According to r²SCAN, ZnIn5Ga [C2/c] has a real part of the dielectric function at 633 nm of -42 and an imaginary part of the dielectric function at 633 nm of 17.

At the r²SCAN level, La2PdAg3Sn4 [P-4m2] shows a real part of the dielectric function at 633 nm of -3.2 and an imaginary part of the dielectric function at 633 nm of 17.

At the r²SCAN level, TiGe [Pnma] shows a real part of the dielectric function at 633 nm of 0.54 and an imaginary part of the dielectric function at 633 nm of 19.

According to r²SCAN, MgRh2Zn2Ga2 [R-3m] has a real part of the dielectric function at 633 nm of 1.4 and an imaginary part of the dielectric function at 633 nm of 13.